First-principles data

When the (11-20) surface of Cs4HgP2 (R-3m) (6.1 Å film) is calculated with r²SCAN, the ionization potential (IP) is 1.52 eV.
We ran r2SCAN+D3(BJ) on the Cl_F defect (next to 1 Au) in CuAuF5 (C2/c) (1/20 substitution) and found that its a-axis length is 7.183 Å, its lattice parameter b is 8.053 Å, its c is 6.788 Å, its average distance from the dopant atom to the nearest neighboring atom is 2.253 Å and its change in average atomic volume is 3.886 %.
When the neutral V_Ag defect in Mg3Pd2Ag3 (P-62m) (relative to the pure elements, supercell of 24 atoms) is calculated with HSE (remark: doubtful: it includes the strain energy of another functional's geometry), the energy of formation is 0.91 eV.
When ordered InTe0.5S0.5 (Cm) is calculated with r2SCAN+D3(BJ), the calculated band gap is 0.60 eV.
We ran GGA-PBEsol on the (11-20) surface of RbCrSe2 (P-3m1) (7.6 Å film) and found that its ionization potential (IP) is 3.06 eV.
When half-Heusler ZrIrAs is calculated with GGA-PBEsol, the calculated direct band gap is 0.463 eV.
We ran LDA on a pentamagnesium digallide(001) slab (C2/c) (9.1 Å thick layer) (remark: doubtful: it includes the strain energy of another functional's geometry) and found that its surface energy is 0.90 J m⁻².
When Pb3CdSnTe5 (Cm) is calculated with GGA-PBEsol (remark: doubtful: it relaxed to a cell whose proportions differ from the given one's by over 8%), the cell volume per atom is 31.6 A^3/atom.
We ran AK13 on Be4SeO7 (R3) and found that its hole effective mass mh* harmonically averaged over directions is 3.076 m_e.
We ran GGA-PBEsol on CaPt6B2 (P6/mmm) and found that its bulk modulus is 187 GPa.
We ran GGA-PBEsol on a neutral In vacancy in AuAg5In2 (Pbam) (32-atom cell) and found that its DOS within ~0.4 eV of EF is 0.290 states/eV per atom.
We ran PET-OMAD-S (machine-learned potential) on a Sr2RuH6(110) slab (Fm-3m) (10.6 Å thick layer) and found that its surface energy is 0.66 J m⁻².
We ran PET-OMat-S (machine-learned potential) on CoPtB2 (C2/m) and found that its cell volume per atom is 9.4 A^3/atom.
We ran MS1 on Pd5Ag (P4/mmm) and found that its DOS within ~0.2 eV of EF is 1.526 states/eV per atom.
We ran GGA-PBEsol on a Ta4WC5(100) slab (C2/m) (18.0 Å thick layer) and found that its surface energy is 3.48 J m⁻².
We ran MS1 on the neutral Si_Sn defect (site 4 of 4) in Sn4Si3Ge5 (P3m1) (relative to the pure elements, supercell of 36 atoms) (remark: doubtful: it includes the strain energy of another functional's geometry) and found that its energy of formation is -0.05 eV.